an O vacancy with added 2 F near the interface of amorphous Al2O3 on amorphous InGaZnO4, 6.4 Å into the amorphous InGaZnO4 from interface 1
functional: r²SCAN
remark: one site in one model; the defect moves or rebonds away from this site; a lower structure may be missing; includes a wider rearrangement of the stack; not checked against measurements
binding energy (positive if bound) relative to 2 separate atoms of interstitial F 6.3 Å into the amorphous InGaZnO4 (Fermi level at the CBM of amorphous InGaZnO4): 0.61 eV